- In<sub>4</sub>HgAs<sub>4</sub>Se (R3m), [0001], [1-100] shear strain component = +2.25%: DFT (PBEsol) energy relative to the unstrained structure 0.911 meV per atom, shear component of the stress tensor 0.456 GPa
- LaAuGa6 (P4/mmm), +1.5% biaxial strain in the (001) plane: PET-OMAD-S (machine-learned potential) energy relative to the unstrained structure 2.528 meV per atom, mean biaxial stress (tension positive) 1.403 GPa
- TiCo2NiSi5 (P3m1), +0.8% uniaxial strain along [11-20]: GFN1-xTB (tight binding) energy relative to the unstrained structure 0.423 meV per atom, σ (uniaxial, tension positive) 1.189 GPa
- Al8SiCN4S2 (Amm2), -4.5% uniaxial strain along [100]: MACE-MPA-0 (machine-learned potential) energy relative to the unstrained structure 12.07 meV per atom, σ (uniaxial, tension positive) -6.015 GPa
- orthorhombic CrYO<sub>3</sub>, ε_[100] = +1.6%, uniaxial: PET-OMat-S (machine-learned potential) (remark: not the ground state) energy relative to the unstrained structure 2.139 meV per atom, σ (uniaxial, tension positive) 3.811 GPa
- ZrHf<sub>3</sub>O<sub>8</sub> (P-4m2), (001) biaxial strain, ε = -1%: DFT (PBEsol) energy relative to the unstrained structure 4.478 meV per atom, mean biaxial stress (tension positive) -6.267 GPa
- Al<sub>3</sub>Pt<sub>2</sub> (P-3m1), ε_[11-20] = +2%, uniaxial: PET-MAD-S 1.6 (machine-learned potential) energy relative to the unstrained structure 3.577 meV per atom, σ (uniaxial, tension positive) 3.583 GPa
- Mg2AlSbN4 (Pmn21), +0.75% uniaxial strain along [001]: PET-OMat-S+D3(BJ) (machine-learned potential) energy relative to the unstrained structure 0.415 meV per atom, σ (uniaxial, tension positive) 1.486 GPa
- Na2H11PO8 (Pmn21), +3% uniaxial strain along [100]: r²SCAN+D3(BJ) energy relative to the unstrained structure 1.085 meV per atom, σ (uniaxial, tension positive) 1.258 GPa
- Sb<sub>3</sub>S<sub>3</sub>O<sub>2</sub> (I4/mmm), (001) biaxial strain, ε = -1.5%: SevenNet-0+D3(BJ) (machine-learned potential) energy relative to the unstrained structure 4.326 meV per atom, mean biaxial stress (tension positive) -2.457 GPa
- B-Ta<sub>2</sub>O<sub>5</sub>, +2.25% [100] uniaxial strain, lateral dimensions fixed: MACE-MPA-0 (machine-learned potential) energy relative to the unstrained structure 5.366 meV per atom, σ (uniaxial, tension positive) 6.074 GPa
- Hg<sub>3</sub>SeTe<sub>2</sub> (I-4m2), [100], [001] shear strain component = +1.2%: DFT (PBEsol) energy relative to the unstrained structure 0.289 meV per atom, shear component of the stress tensor 0.235 GPa
- ThCr2Si2-type Co2SmP2, [001] axis strained by +1.6%, remaining dimensions unchanged: SevenNet-0 (machine-learned potential) energy relative to the unstrained structure 1.521 meV per atom, σ (uniaxial, tension positive) 2.012 GPa
- Ni<sub>4</sub>W (I4/m), (110) biaxial strain, ε = +1.5%: PET-OMAD-S (machine-learned potential) energy relative to the unstrained structure 5.339 meV per atom, mean biaxial stress (tension positive) 5.013 GPa
- FeCo8 (I4/mmm), +2% uniaxial strain along [110]: SevenNet-l3i5 (machine-learned potential) energy relative to the unstrained structure 1.484 meV per atom, σ (uniaxial, tension positive) 2.278 GPa
- K2NiF4-type NiLa<sub>2</sub>O<sub>4</sub>, ε_[001] = +1.5%, uniaxial: SevenNet-l3i5 (machine-learned potential) (remark: not the ground state) energy relative to the unstrained structure 1.757 meV per atom, σ (uniaxial, tension positive) 2.708 GPa
- Si2C3 (C2/m), +1% uniaxial strain along [100]: PET-MAD-S 1.6+D3(BJ) (machine-learned potential) energy relative to the unstrained structure 1.274 meV per atom, σ (uniaxial, tension positive) 4.048 GPa
- Al<sub>4</sub>CuAg<sub>2</sub>Ir (P3m1), (0001) biaxial strain, ε<sub>∥</sub> = +1.5%, ε<sub>⊥</sub> = 0: PET-OMat-S (machine-learned potential) energy relative to the unstrained structure 6.076 meV per atom, mean biaxial stress (tension positive) 3.893 GPa
- Hg<sub>3</sub>Cd<sub>2</sub>S<sub>2</sub>Se<sub>3</sub> (Cm), (100) biaxial strain, ε = -2.4%: r2SCAN meta-GGA energy relative to the unstrained structure 7.149 meV per atom, mean biaxial stress (tension positive) -1.637 GPa
- Zn<sub>3</sub>HgS<sub>2</sub>Se<sub>2</sub> (R3m), (0001) biaxial strain, ε = -1%: DFT (PBEsol) energy relative to the unstrained structure 1.814 meV per atom, mean biaxial stress (tension positive) -1.194 GPa
- Ta<sub>2</sub>HgO<sub>6</sub> (P4<sub>2</sub>/mnm), (001) biaxial strain, ε = +1.5%: r2SCAN meta-GGA energy relative to the unstrained structure 4.208 meV per atom, mean biaxial stress (tension positive) 3.749 GPa
- Al<sub>11</sub>InO<sub>17</sub> (P6<sub>3</sub>/mmc), (10-10) biaxial strain, ε = +1%: PET-OMat-S (machine-learned potential) energy relative to the unstrained structure 1.949 meV per atom, mean biaxial stress (tension positive) 2.841 GPa
- BiAgSrBa (F-43m), (111) biaxial strain, ε = -2%: LAK energy relative to the unstrained structure 4.839 meV per atom, mean biaxial stress (tension positive) -1.003 GPa
- GeSiO4 (I41md), +3% biaxial strain in the (001) plane: PET-OMAD-S (machine-learned potential) energy relative to the unstrained structure 17.84 meV per atom, mean biaxial stress (tension positive) 10.22 GPa
- Zr<sub>3</sub>TiSSe<sub>7</sub> (P3m1), (0001) biaxial strain, ε = +1.2%: rVV10 energy relative to the unstrained structure 2.639 meV per atom, mean biaxial stress (tension positive) 1.431 GPa
- Hg2PoTe (P4/mmm), +3% uniaxial strain along [110]: DFT (PBEsol) (remark: doubtful) energy relative to the unstrained structure 6.718 meV per atom
- hcp Co (P63/mmc), -1.6% uniaxial strain along [1-100]: MEAM (force field) energy relative to the unstrained structure 2.220 meV per atom, σ (uniaxial, tension positive) -4.051 GPa
- Nb<sub>5</sub>B<sub>6</sub> (Cmmm), ε_[010] = +1%, uniaxial: CHGNet 0.3.0 (machine-learned potential) energy relative to the unstrained structure 0.575 meV per atom, σ (uniaxial, tension positive) 1.722 GPa
- ZnPt<sub>3</sub>Sc<sub>4</sub> (P4/mmm), (001) biaxial strain, ε = +1.6%: PET-OMat-S (machine-learned potential) energy relative to the unstrained structure 5.010 meV per atom, mean biaxial stress (tension positive) 2.812 GPa
- tetragonal Mo<sub>5</sub>Si<sub>3</sub> (I4/mcm), ε_[110] = +1.5%, uniaxial: PET-OMat-S (machine-learned potential) energy relative to the unstrained structure 3.206 meV per atom, σ (uniaxial, tension positive) 4.736 GPa
- Ga<sub>7</sub>N<sub>3</sub>As<sub>3</sub>Sb (Imm2), ε_[100] = +1%, uniaxial: SOGGA11 energy relative to the unstrained structure -0.105 meV per atom, σ (uniaxial, tension positive) 0.864 GPa
- Al<sub>2</sub>Ni<sub>4</sub>IrRuC (P4/mmm), ε_[110] = +1.2%, uniaxial: SevenNet-0 (machine-learned potential) energy relative to the unstrained structure 0.895 meV per atom, σ (uniaxial, tension positive) 2.006 GPa